A Ni atom occupying a La lattice site in hexagonal La$_2$O$_3$ (net spin 4 μB at charge +1 and 3 μB at charge 0) was studied in HSE06 (remark: the same atoms are lower as another defect; the host also self-traps holes; such energies were too low in their lab check), where its E$_{opt}$ (vertical), hole photoionization to the valence band from charge +1 equals 1.86 eV.